Calculated properties

CdS4SeZn4 (Cm); LDA (remark: doubtful: it includes the strain energy of another functional's geometry); Cd5S4Se–Zn5S4Se mixing energy (Imm2 endmembers as reference): 7.781 meV per atom